Q: What does r2SCAN+rVV10 give for BaMg2PbSb (space group #25) (remark: doubtful: it includes the strain energy of another functional's geometry)?
A: The energy relative to the composition-weighted average of BaMg2Pb2 and BaMg2Sb2 in their P4/nmm forms is -13.91 meV atom⁻¹.